Calculated properties

Crystal & Space group & System & Method & Remark & Result & experiment \\
\hline
hcp aluminum & P63/mmc & +3.6% shear deformation between [1-100] and [0001] & r2SCAN & - & lowest Γ-point phonon frequency excluding acoustic modes (imaginary reported as negative) 158.2 cm⁻¹ & - \\
AuCoPSr2 & P4/mmm & - & r2SCAN & - & theoretical density 5.635 g/cm3; ⟨dNN⟩ 2.677 Å; unit-cell parameter a 5.799 Å; length of lattice vector c 4.049 Å; average P-site bond length (2 nearest neighbors) 2.024 Å & - \\
InGaCdO4 & Imma & - & PET-OMat-S (machine-learned potential) & - & average lattice thermal conductivity at 300 K 8.746 W/m·K; isotopically pure lattice thermal conductivity κ_pure at 300 K, averaged over x, y and z 8.821 W/m·K & - \\
AgAuCa2 & P4/mmm & - & r2SCAN & - & mean atomic volume 24 A^3/atom & - \\
Al2B4N3P3 & C222 & - & HSE06 & doubtful: it includes the strain energy of another functional's geometry & E_form -0.4 eV atom⁻¹ & - \\
O3PdSr & P63mc & - & PBEsol & - & hole eff. mass (directional harmonic avg.) 2.343 m₀; Voigt–Reuss–Hill shear modulus 18.77 GPa; isotropic Young's modulus in the Voigt–Reuss–Hill (VRH) scheme 51.68 GPa; elastic stiffness c11 114.6 GPa; elastic stiffness c12 36.11 GPa; elastic stiffness c13 29.87 GPa & - \\
dihafnium sulfide (Hf2S) & P-3m1 & - & PBEsol & - & mean atomic volume 19 A^3/atom & - \\
BrCl2HNa4 & P2/m & - & PBEsol & - & E_form -1.4 eV atom⁻¹ & - \\
ordered Ge0.25Si0.75 & P2/m & - & r2SCAN & - & Voigt–Reuss–Hill shear modulus 66.33 GPa; isotropic Young's modulus in the Voigt–Reuss–Hill (VRH) scheme 160.2 GPa; Poisson's ratio (Voigt–Reuss–Hill average) 0.207; empirically predicted hardness HV 10.02 GPa; isotropic aggregate VP 7.556 km s⁻¹ & - \\
As2BaMg2 & Fddd & - & r2SCAN & - & E_form -1.1 eV atom⁻¹ & - \\
zinc-blende BeS & F-43m & -3% biaxial strain in the (001) plane & r2SCAN & - & theoretical density 2.450 g/cm3; ⟨dNN⟩ 2.085 Å; minimum first-shell distance around Be 2.085 Å; longest Be bond length in the first coordination shell 2.085 Å; lattice strain Δd/d0 of the (001) planes 2.284 % & unstrained BeS (cubic, F-43m): density = 2.36 g/cm³ (298 K) \\
Cu & Fm-3m & +5.4% shear strain between [001] and [110] & HSEsol & doubtful & E_strained − E_unstrained 6.193 meV per atom & - \\
Sn2W & I4/mcm & - & PBEsol & - & elastic stiffness c33 302.3 GPa; elastic stiffness c44 76.13 GPa; Drude ħω_p (rms average over x, y and z) 3.466 eV; Drude plasma frequency for light polarized in the basal plane 3.635 eV; bulk resistivity × MFP, directional mean 20.66 10⁻¹⁶ Ω m²; in-plane ρλ product 19.38 10⁻¹⁶ Ω m² & - \\
RbLiAg2Te2 & P-3m1 & - & WC & - & E_form -0.6 eV atom⁻¹ & - \\
ordered Sr0.75Ca0.25H2 & I4/mmm & - & r2SCAN+D3(BJ)-ATM & - & E_form -0.7 eV atom⁻¹ & - \\
AuTa4 & Fmmm & (010) plane strained biaxially by -2% & PBEsol & - & calculated band gap 0.0 eV & - \\